Within RPBE on rescaled rev-vdW-DF2 geometries, interstitial N in the subsurface of Co/Si-terminated CoSi(100) (N areal density 1.3 nm⁻², energetically preferred site in the top 2.15 Å of the solid) (remark: the same calculation in rev-vdW-DF2 missed its lab check on pure metals) is found to have a relative energy vs. surface N of 1.71 eV.